First-principles data

Crystal  Symmetry  Case  Theory  Remark  Result
aqueous-phase ligand exchange [Zn(H2O)6]²⁺ + NCS⁻ → [Zn(NCS)(H2O)5]⁺ + H2O  -  ligand, in any protonation state: thiocyanate  ωB97M-V/SMD//B3LYP-D4 with 12 explicit outer waters  this method missed its lab check; the method's mean absolute error on like measurements is 1.8 log units  log10 of the binding constant at 25 °C 3.3; standard Gibbs energy of reaction at 25 °C -18.8 kJ/mol
gallium-doped wurtzite Al0.67Sc0.33N (50% of cation sites)  -  zero stress, one Ga24Sc16Al8N48 special quasirandom structure (SQS), single-domain  DFT (PBEsol)  the same calculation in r2SCAN+rVV10 missed its lab check  piezoelectric constant d33 15.3 pm/V; piezoelectric constant d31 -5.9 pm/V; piezoelectric constant d15 -3.4 pm/V; piezoelectric constant d33,f of a clamped film (along c) 8.60 pm/V
gas-phase dissociative ionization e⁻ + Ge(OEt) → Ge⁺ + OEt + 2 e⁻  -  -  ωB97M-V//ωB97X-D3(BJ)  not checked against measurements; a structure keeps a stray imaginary mode  thermochemical threshold energy at 0 K 11.26 eV
free pair of neutral oxygen and titanium atoms  -  lowest state found, impact parameter b = 0, vs. E_cm  scalar-relativistic LDA  not checked against measurements  distance of closest approach (at 1000 eV) 0.3608 Å; distance of closest approach (at 3000 eV) 0.2228 Å
Ti2N (dititanium nitride)  P42/mnm  Ta_i diffusion  PBEsol on r2SCAN geometries  not checked against measurements  migration barrier (along [110]) 1.63 eV; migration barrier (in all three dimensions) 1.68 eV; solution energy at the highest saddle (against bulk Ta) 6.99 eV; energy of the true interstitial above the lowest form, where it takes a host atom's site 0.92 eV; migration barrier as a true interstitial, never resting on a host atom's site 0.76 eV
aqueous conversion of [Co(C6H4O2)(OH)(H2O)]⁻ (distorted tetrahedral, quartet, ligand bound by 2 phenolic O) to [Co(C6H4O2)(OH)(H2O)2]⁻ (trigonal bipyramidal, quartet, ligand bound by 2 phenolic O)  -  balanced by liquid water; ligand, in any protonation state: catecholate  ωB97M-V/SMD//B3LYP-D4 with no outer waters  not checked against measurements  standard Gibbs energy change at 25 °C 22.2 kJ/mol
RP-phase Ba3Ti2O7  -  stress-free, space group Fmm2, the ideal Ruddlesden-Popper cell's axes a ≤ b, single domain at 0 K and fixed strain  DFT (PBEsol)  the same calculation in r2SCAN+rVV10 missed its lab check; functionals disagree on how polar it is; seems to include a switch that may be irreversible; the cell is polar, so this may be a frozen ferroelectric's response  permittivity between fields of ±1 MV/cm (along b) 213; polarization induced by 1 MV/cm (along b, in the stiffer sense) 4.70 μC/cm²; energy density stored at 1 MV/cm (along b, in the stiffer sense) 2.15 J/cm³; polarization induced by 1 MV/cm (along b, in the softer sense) 32.81 μC/cm²; energy density stored at 1 MV/cm (along b, in the softer sense) 3.01 J/cm³
free pair of neutral nickel and molybdenum atoms  -  lowest potential curve found, separated-atom asymptote set to zero  scalar-relativistic ωB97M-V  not checked against measurements  interaction energy (0.6 Å apart) 1012.0 eV; interaction energy (0.7 Å apart) 542.8 eV; interaction energy (0.8 Å apart) 305.0 eV; interaction energy (0.9 Å apart) 178.8 eV; interaction energy (1 Å apart) 107.6 eV; interaction energy (1.1 Å apart) 65.16 eV